DFT results

Q: What does optB88-vdW give for AlInPAs (Pm)?
A: The computed width of the largest electronic gap close to EF is 0.870 eV and the computed E_gap (HOMO-LUMO) is 0.870 eV.

Q: What does PBE give for a substitutional arsenic impurity at the selenium site in LaLi3CSe (Cm) (substituted fraction x = 1/4) (remark: doubtful)?
A: The M_tot per cell is 0.199 Bohr magnetons and the maximum local spin moment is 0.063 Bohr magnetons.

Q: What does PBE give for Si2CGe (Pmn21)?
A: The N(E) within ~0.2 eV of EF is 0.032 states/eV per atom.

Q: What does r²SCAN+D3(BJ) give for an atomically thin sheet of Bi2Te2Se (R-3m) (1 ML) (remark: doubtful: it includes the strain energy of another functional's geometry)?
A: The formation energy from the elements is -0.3 eV per atom.

Task: estimate the PBEsol result for CsTl3Sn2Cl12 (P-4m2).
Answer: volume 28 A^3/atom

Task: estimate the PBEsol result for Rb2H4ZnCdO2I6 (P1).
Answer: volume 29 A^3/atom

Task: estimate the PET-OMAD-S (machine-learned potential) result for the (010) surface of BiSb3Se2Te4 (Cm) (4.2 Å film).
Answer: E_surf 0.2 J/m^2

Q: What does PET-OMat-S (machine-learned potential) give for SnSi5Ge3C3 (Cm)?
A: The longitudinal sound velocity vl (polycrystalline) is 6.738 km s⁻¹, the transverse sound velocity vt of the polycrystalline aggregate is 3.985 km s⁻¹ and the Debye temperature from elastic wave velocities is 517.4 K.

Task: estimate the WC result for the (10-10) surface of CdSn2Te3 (P-3m1) (15.5 Å film).
Answer: conduction band minimum below the vacuum level 4.2 eV

Task: estimate the PBE result for the Al2AgNi(11-20) surface (R3m) (4.3 Å thick).
Answer: work function 4.3 eV

Q: What does PBEsol give for a substitutional oxygen impurity at the phosphorus site in TiCdPAs (R3m) (with 25% oxygen)?
A: The lattice parameter a is 3.996 Å, the lattice constant c is 19.63 Å, the ⟨dNN⟩ (dopant site, 4-fold coordination) is 2.327 Å and the volume change per atom is -6.541 %.

Task: estimate the PBE+D3(BJ) result for a sheet of Hf2ZrS6 (C2/m) (2 layers).
Answer: cleavage energy Ecl 0.4 J/m^2

Q: What does PET-MAD-S 1.6 (machine-learned potential) give for Al3GaN4 (P-43m)?
A: The volume is 11 A^3/atom.

Task: estimate the PBEsol result for a neutral antimony-on-gallium antisite defect in GaBAsSb (R3m) (28-atom host supercell).
Answer: average outward displacement of the defect's nearest neighbors 0.230 Å and maximum host-atom displacement 0.374 Å

Q: What does PET-OMat-S (machine-learned potential) give for a neutral Sb interstitial in GaSb (P3m1) (36-atom cell, Ga-rich)?
A: The defect formation enthalpy ΔHf is 2.5 eV.

Q: What does PBEsol give for a neutral Co vacancy in CoAl2O4 (Fd-3m) (28-atom cell)?
A: The M_tot per cell is 3.004 Bohr magnetons and the maximum local spin moment is 2.799 Bohr magnetons.

Q: What does PBEsol give for the (11-20) surface of SnGe3 (P3m1) (4.2 Å film, hydrogen-capped)?
A: The ionisation energy is 5.3 eV.

Q: What does PBE give for a substitutional iron impurity at the vanadium site in MoV4Ta (F-43m) (substituted fraction x = 1/16) (remark: doubtful: it includes the strain energy of another functional's geometry)?
A: The ΔE_sub is -0.3 eV.

Task: estimate the MACE-MPA-0+D3(BJ) (machine-learned potential) result for Sn2TiZrS8 (P2).
Answer: bulk modulus B 44 GPa

When undoped GaAs (cubic, F-43m) is measured, the band gap is 1.35 eV.
Q: What does r2SCAN give for a substitutional sulfur impurity at the arsenic site in wurtzite gallium arsenide (biaxial ε∥ = -1.2% on (0001), doping level 1/36)?
A: The computed width of the largest electronic gap close to EF is 0.688 eV and the computed E_gap (HOMO-LUMO) is 0.000 eV.

Q: What does r2SCAN give for Li2AgIn2 (R3m)?
A: The N(E) within ~0.4 eV of EF is 0.202 states/eV per atom.

Q: What does PBE give for Mn2Al5 (P4/mbm)?
A: The lattice parameter a is 8.787 Å, the lattice constant c is 2.697 Å, the density is 3.904 g/cm^3, the mean distance to the closest neighbouring atom is 2.620 Å and the shortest interatomic distance is 2.590 Å.

Q: What does rVV10 give for a substitutional lead impurity at the antimony site (3-fold site) in SnSb2Se2Te2 (R3m) (with 12.5% lead)?
A: The computed E_gap (HOMO-LUMO) is 0.000 eV.

Q: What does vdW-DF give for the (110) surface of LuReNiAl (F-43m) (4.4 Å film)?
A: The computed band-gap energy is 0.0 eV.